Computed values

Calculations on neutral V_Cu (8-fold site) in orthorhombic Sr5Cu3 (Fmmm) (supercell of 32 atoms, under copper-rich conditions) with r²SCAN+SOC (remark: doubtful: it includes the strain energy of another functional's geometry) yield an energy of formation of 0.27 eV.